{"compound": "cubic Pt", "space_group": "Fm-3m", "system": "isolated 0.9 nm thick (111) slab, 4 atomic layers, 300 K, current along [1-21]", "method": "PBEsol", "remark": "not checked against measurements", "width-normalised Sharvin conductance G_Sh/W [G₀/nm]": 21.3, "specific ballistic conductance G_b/A [×10¹⁵ S/m²]": 1.83, "ballistic conductance per unit area normalised by its bulk value": 0.844, "conductivity normalised by its bulk value at the same constant τ": 0.755}
{"compound": "amorphous Si3N4 with 4.3 NH2 and 4.3 NH per nm²", "system": "HfCl4 adsorbed on a full inhibitor layer of HCOOH (bound by HCOOH + NH2* → CHO2* + NH3; 4.3 per nm²), less one molecule per cell,, 1.16 nm² cell", "method": "r²SCAN+rVV10", "remark": "one patch of a glass that a learned potential made; the slab has a lower form", "d_min(Hf_molecule–O_inhibitor) [Å]": 2.24, "z-position of the precursor Hf relative to the top heavy atom of the undisturbed layer [Å]": 1.2, "q_Bader of the adsorbed molecule [e]": -0.06}
{"compound": "Al(iPr2AMD)(CH3) adsorbed on CoAl(110) with mixed Al–Co termination", "system": "iPr-amd: N,N'-diisopropylacetamidinate", "method": "r²SCAN+rVV10//rev-vdW-DF2", "remark": "the same calculation in rev-vdW-DF2 missed its lab check; some starts fell apart, so it may be short-lived; the slab's lower magnetic state isn't used", "formation energy w.r.t. Al(s) + CH4(g) + NH3(g) + H2(g) [eV]": 5.09}
{"compound": "the reaction C2H2* + O* → CHC* + OH* on Cu(111)", "method": "optB88-vdW//rev-vdW-DF2", "remark": "not checked against measurements", "surface reaction energy ΔE, each adsorbate in its own cell [eV]": 0.07}
{"compound": "V_W–H_ad complex (V = vanadium) in free-standing ML 2H-WS2", "method": "HSE06", "remark": "the same atoms are lower as another defect; a hybrid suits the metal reservoir poorly; not checked against measurements", "formation energy when neutral (from bcc V, H2 gas and bcc W) [eV]": 0.20}
{"compound": "gas-phase dissociation TiCl3(OSiMe3) → TiCl3 + OSiMe3", "method": "ωB97M-V//ωB97X-D3(BJ)", "remark": "not checked against measurements", "bond dissociation energy D_0 [eV]": 4.62}
{"compound": "Nb(110) whose terrace holds 0.8 Cl atoms per nm²", "system": "etch step *NbCl + *Cl → NbCl2(g) (the Nb is an adatom, and takes Cl from the terrace), 1.23 nm² cell", "method": "r²SCAN+rVV10", "remark": "not checked against measurements", "surface reaction energy before product desorption [eV]": 0.10}
{"compound": "the second transition state in the aqueous cleavage of the Si-O bond of Si(NH2)3-OSiH3 (a cluster model of silicon oxynitride) by HF with H3O⁺", "system": "3 further explicit waters, etchant at 1 mol/L, its parts already together, associative path; at this point: 2 H transfers", "method": "ωB97M-V/SMD//B3LYP-D4", "WBI of the Si–O bond to the leaving group": 0.66, "intrinsic atomic orbital partial charge on the central silicon atom [e]": 1.81, "intrinsic atomic orbital (IAO) charge of the departing oxygen [e]": -1.02}
{"compound": "polar dissociation of an isolated GeH3(CF3) molecule to GeH2(CF3)⁺ and H⁻ by electron impact", "method": "CCSD(T)//ωB97X-D3(BJ)", "remark": "not checked against measurements", "thermochemical threshold at 0 K [eV]": 11.37}
{"compound": "gaseous tetraethyltin (SnEt4)", "system": "Sn atom (bonded to 4 C), isolated molecule", "method": "RPBE ΔSCF on r²SCAN+rVV10 geometries", "remark": "its calibration, in a metal, may not carry over", "vacuum-referenced Sn 3d5/2 core-level binding energy calibrated against one experimental peak [eV]": 490.67}
{"compound": "bare (10-10) facet of AlN", "system": "etch step *NH2 + *NH → *N + NH3(g) (NH3 forming from NH2 and a neighbouring NH; once the site has reacted with 3 HF), 0.93 nm² cell", "method": "r²SCAN+rVV10", "remark": "not checked against measurements; the initial surface may have a lower form", "E_act [eV]": 3.11, "activation energy of the reverse reaction, measured from the adsorbed products [eV]": 0.31}
{"compound": "gas-phase ion-pair formation e⁻ + GeCl3(dmae) → GeCl2(dmae)⁺ + Cl⁻ + e⁻", "system": "dmae: 2-dimethylaminoethoxo", "method": "r²SCAN-D4//ωB97X-D3(BJ)", "remark": "not checked against measurements", "thermochemical threshold at 0 K [eV]": 5.89}
{"compound": "polar o-phase (Pca21) Hf0.5Zr0.5O2 (011) film with 7 layers of metal ions and vacuum on both sides", "system": "polar axis c, Hf and Zr in alternate planes, bare", "method": "PBEsol on r²SCAN+rVV10 geometries", "remark": "not checked against measurements", "E(parent bulk) − E(monoclinic P21/c bulk) [meV per cation]": 55.2}
{"compound": "bare Ru(0001) vs. methylated a-SiO2 as a SiOCH model (2.8 nm⁻² Si-CH3, 1.4 nm⁻² OH)", "system": "initial uptake of bis(ethylcyclopentadienyl)ruthenium after the inhibitor trimethylamine (100 Pa; a layer with a one-molecule gap in each cell wherever it stays), precursor at 10 Pa", "method": "transition-state theory on optB88-vdW//r²SCAN+rVV10 (no better than guessing on published processes)", "remark": "r2SCAN+rVV10 missed its lab check on sticking probabilities; first steps on ideal surfaces, not a film's selectivity; one patch of a glass that a learned potential made; the limits are for a further step that takes 1 s or no time; the slab may have a lower form; this approach missed its lab check on selectivity; uptake on Ru(0001) may be too high; uptake on SiOCH may be too high", "lower limit of the common logarithm of the Ru(0001)-to-SiOCH uptake-rate ratio at 150 °C": 14.4, "log10(uptake rate on Ru(0001) / uptake rate on SiOCH) at 150 °C, upper limit": 18.1}
{"compound": "Ta", "space_group": "Im-3m", "system": "H-N pair (interstitial H and interstitial N), 108-site supercell, 4.08 Å apart, sharing 1 host neighbour, H beside 4 Ta, N beside 6 Ta", "method": "r2SCAN", "change in total relaxation volume on association of the two defects [Å³]": -0.1, "largest displacement among the host lattice atoms [Å]": 0.37, "partial charge on hydrogen from Bader analysis [e]": -0.72, "closest H-Ta contact [Å]": 1.92, "partial charge on nitrogen from Bader analysis [e]": -1.78, "closest N-Ta contact [Å]": 2.03}
{"compound": "rock-salt LuBi", "space_group": "Fm-3m", "system": "r2SCAN structure", "method": "PBEsol", "remark": "without dispersion, so weakly bound layers or chains may lie too far apart", "specific Sharvin conductance, (001) plane [×10¹⁵ S/m²]": 0.137, "specific Sharvin conductance, (110) plane [×10¹⁵ S/m²]": 0.143, "specific Sharvin conductance, (111) plane [×10¹⁵ S/m²]": 0.147}
{"compound": "Ru(0001) (clean surface)", "system": "reaction CCTBA → C12H9Co2O6* + H* (by C-H scission; CCTBA = dicobalt hexacarbonyl tert-butylacetylene), 1.01 nm² cell, gas at 10 Pa", "method": "transition-state theory on rev-vdW-DF2//r²SCAN+rVV10", "remark": "this method missed its lab check on sticking probabilities; the adsorbed molecule has a nearly broken bond", "log₁₀ of the net reaction rate per surface site (s⁻¹) at 150 °C, side reactions ignored": 4.1, "log₁₀ of the net reaction rate per surface site (s⁻¹) at 250 °C, side reactions ignored": 4.1, "log₁₀ of the net reaction rate per surface site (s⁻¹) at 350 °C, side reactions ignored": 4.0, "log₁₀ of the net reaction rate per surface site (s⁻¹) at 450 °C, side reactions ignored": 4.0}
{"compound": "perovskite SrTiO3 with 2 La for Sr and 2 Ga for Ti in 8 formula units", "system": "one quasi-random cell, stress-free, space group Amm2, pseudocubic axes a ≤ b ≤ c, single domain at 0 K and fixed strain", "method": "LDA", "remark": "the same calculation in r2SCAN+rVV10 missed its lab check; functionals disagree on whether it's polar; the cell is polar, so this may be a frozen ferroelectric's response; omits the quantum motion that keeps real SrTiO3 non-polar", "relative permittivity ε_r in the a direction from the D–E chord between ±1 MV/cm": 124, "field-induced polarization along a at 1 MV/cm [μC cm⁻²]": 10.85, "energy-storage density W at E = 1 MV/cm (E ∥ a) [J/cm³]": 4.43}
{"compound": "polar orthorhombic HfO2 (space group Pca2₁)", "system": "(011) film at 0% biaxial strain, lowest unconstrained path found for polarization reversal in 32 formula units", "method": "r2SCAN", "remark": "not checked against measurements", "energy barrier for polarization reversal [meV per formula unit]": 56.5}
{"compound": "Au2ScAl", "space_group": "Fm-3m", "method": "r2SCAN", "remark": "not checked against measurements; the lattice has imaginary phonons at 295 K in one or more functionals", "Au p contribution to the projected density of states at the Fermi level [%]": 6, "Au d-state weight in the summed PDOS at E_F [%]": 13}
{"compound": "the reaction CH3CH2CH2CH* → CH3CH2CH2C* + H* on Si-terminated C49-TiSi2(021) (axes a < c < b)", "method": "r²SCAN+rVV10//rev-vdW-DF2", "remark": "not checked against measurements", "surface reaction energy ΔE, each adsorbate in its own cell [eV]": -0.42}
{"compound": "the gas-phase reaction GeCl3(OMe) → GeCl2(OMe) + Cl", "method": "CCSD(T)//PBE0-D3(BJ)", "bond dissociation enthalpy, ΔH_298 [kJ mol⁻¹]": 382.5}
{"compound": "rock salt AlN with B on 8.33% of the cation sites and Lu on 8.33% of the cation sites", "system": "stress-free, one quasi-random Al40B4Lu4N48 cell", "method": "r²SCAN+rVV10", "unit-cell volume per cation site [Å³]": 17.57}
{"compound": "SiMe4 adsorbed on W(110), with half a layer of O in threefold hollows (2×1)", "system": "coverage 0.88 per nm², intact", "method": "r²SCAN+rVV10", "minimum nonbonded H(ads)···W(surf) distance [Å]": 2.86}
{"compound": "gaseous WF2", "system": "name: tungsten difluoride", "method": "ωB97M-V//ωB97X-D3(BJ)", "remark": "not checked against measurements; a ground state's spin is unsure", "VIE [eV]": 8.87, "first adiabatic ionization energy [eV]": 8.76, "EA (vertical) [eV]": 0.90, "AEA [eV]": 0.95, "E(neutral) − E(anion) at the anion's equilibrium geometry [eV]": 1.34}
{"compound": "second intermediate that forms as H3PO4 cleaves the Si–N bond of an aqueous Si(NH2)(OH)2-N(SiH3)2 cluster representing silicon nitride", "system": "3 further explicit waters, etchant at 1 mol/L, associative path; at this point: adduct", "method": "ωB97M-V/SMD//B3LYP-D4", "WBI of the Si–N bond to the leaving group": 0.41, "intrinsic atomic orbital partial charge on the central silicon atom [e]": 1.84, "intrinsic atomic orbital (IAO) charge of the departing nitrogen [e]": -1.10}
{"compound": "gas-phase reaction BHCl2 → BHCl + Cl", "method": "a collision-limit estimate on r²SCAN-D4//PBE0-D3(BJ)", "remark": "not checked against measurements", "log10 of an upper bound on the high-pressure rate constant in s⁻¹ at 200 °C": -37.9, "log10 of an upper bound on the high-pressure rate constant in s⁻¹ at 300 °C": -28.3, "log10 of an upper bound on the high-pressure rate constant in s⁻¹ at 400 °C": -21.6}
{"compound": "SiO2(101) surface in the α-cristobalite phase with a silanol number of 4.9 OH/nm² (single silanols)", "system": "etch step (*O)3Zr(OH) + HF(g) → (*O)3ZrF + H2O(g) (HF replacing OH; Zr in place of the reacting Si atom), 1.63 nm² cell", "method": "r²SCAN+rVV10", "remark": "the saddle covers only a later part of the step", "Zr-F distance at the transition state (a bond that the reaction forms) [Å]": 1.94, "O-H distance at the transition state (a bond that the reaction forms) [Å]": 0.97, "fluorine–hydrogen separation in the transition state for the bond that breaks [Å]": 1.90, "zirconium–oxygen separation in the transition state for the bond that breaks [Å]": 3.42}
{"compound": "electron-induced heterolytic dissociation Co(SiCl3)(CO)2 → Co(SiCl3)(CO)⁻ + CO⁺ in the gas phase", "method": "r²SCAN-D4//ωB97X-D3(BJ)", "remark": "not checked against measurements; a ground state's spin is unsure", "thermochemical threshold at 0 K [eV]": 12.80}
{"compound": "polar orthorhombic (Pca21) ZrO2 with Sr on 3.12% of the cation sites and compensating vacancies on 1.56% of the O sites", "system": "(001) film at +3% biaxial strain, one quasi-random Zr31SrO63 cell, uniform polarization reversal with the polar and spacer layers swapping roles", "method": "r²SCAN+rVV10", "remark": "not checked against measurements; the path passes a structure below both polar states", "energy barrier for polarization reversal [meV per formula unit]": 10.7}
{"compound": "amorphous In-Ga-Zn oxide (In:Ga:Zn = 5:1:6)", "system": "Zn atom (bonded to 4 O; 2.61 Å from the defect) at an O vacancy holding one H (charge +1; as H on metal; the missing O was bonded to 2 In and 2 Zn; nearest metals Zn at 2.2 Å, In at 2.2 Å, Zn at 2.6 Å, Zn at 2.6 Å and In at 2.7 Å)", "method": "r2SCAN", "remark": "not checked against measurements; a learned potential made the glass; without the cell's charged background, about 0.2 eV higher per unit of positive charge; with the core hole its sign may differ", "initial-state Zn 1s core-level shift (CLS) from the mean Zn binding energy in the defect-free film [eV]": -0.12, "initial-state contribution to the Zn 1s binding energy shift, referenced to the same atom with no defect present [eV]": -0.01}
{"compound": "hydroxylated (0001) surface of α-Al2O3 at a bridging OH coverage of 15.3 nm⁻²", "system": "band of the Al-O stretch of OH bonded to two Al (mixed with the motion of the slab's own bonds; one mode per cell) at the reacting site before the step O-HfCl3* + H2O → O-HfCl2(OH)* + HCl (earlier: HfCl4 binds at O-H and loses Cl as HCl), 1.4 nm² cell", "method": "PBEsol", "remark": "not checked against measurements; less sure, as it couples to atoms that were held; rough, from few k-points", "per-cell infrared absorption intensity summed over x and y in the surface plane [km/mol]": 270}